First-principles data

Crystal; Space group; System; Theory; Remark; Result
Nb2AsP; Imm2; -; PET-MAD-S 1.6 (machine-learned potential); -; incompressibility 163 GPa
In3GaSe2S4; P1; -; DFT (PBE); -; mean Se–neighbor distance (4 nearest neighbors) 2.728 Å
indium; P6₃/mmc; (101̄0) facet, 5.7 Å film; DFT (r2SCAN); -; electronic density of states near the Fermi level (within about 0.2 eV) 0.451 states/eV per atom
Al1 Te4 V1; P2/m; 2D form, 1 layer; DFT-LDA; doubtful; net magnetization 0.20 Bohr magnetons per atom
Cl1 Ge1 P1 Sn1; Pmn2₁; 2D form, 1 layer; DFT-LDA; -; ionization potential (IP) 5.65 eV
Co1 Fe1 Ni1; P3m1; -; DFT (PBE); -; "electronic density of states near the Fermi level (within about 0.2 eV) 1.225 states/eV per atom; mean Fermi velocity ⟨v_F⟩ 2.453 10⁵ m/s; spin polarization around the Fermi energy -71.55 %; maximum spin magnetic moment on a single atom 2.521 Bohr magnetons"
stannite copper cadmium tin selenide; I4̄2m; Sb-on-Sn substitution (Sb(Sn)), 1 in 4; DFT (PBEsol); -; calculated occupied-unoccupied gap 0.000 eV
Ni2TlS2; -; (101) film, about 7 Å thick, with Te for the outermost S; HSE03; -; calculated energy band gap 0.00 eV